Simulation summary

At the r2SCAN level, AlIn₂N₃ in Cmc2₁, No. 36 shows a cell volume per atom of 13.6 A^3/atom.
At the r2SCAN level, Ag5InSn in C2/c shows a cell volume per atom of 19.2 A^3/atom.